First-principles data

Compound; Case; Method; Remark; Result
dissociation of adsorbed SiH3CH3 into adsorbed CH3 and SiH3 on the Si-terminated (111) surface of C54 TiSi2 carrying 8.8 Si adatoms per nm²; 1.36 nm² of surface per periodic cell; harmonic transition-state theory on RPBE//rev-vdW-DF2; -; "log10 kb (s⁻¹ per site, unit coverages) at 300 °C -8.5; log10 γ at 300 °C, γ = reaction probability per gas-surface collision -20.9"
reaction Ru(CH3)Cp(CO)* → Ru(CH3)(Cp)* + CO* on Ru(0001); -; harmonic transition-state theory on rev-vdW-DF2; "this method missed its lab check on barriers; an adsorbate's ring lies on the surface, and has nearly left its metal"; log10 kb (s⁻¹ per site, unit coverages) at 300 °C 6.4
reaction Rh(CH2CHCHCH2)(Cp)* + O* → Rh(Cp)* + CH2CHCHCH2O* on Rh(211); -; harmonic transition-state theory on RPBE//rev-vdW-DF2; "an adsorbate's ring lies on the surface, and has nearly left its metal; the path may rise further; a much lower path may exist; only an estimate, as no saddle converged"; log10 kb (s⁻¹ per site, unit coverages) at 300 °C -7.1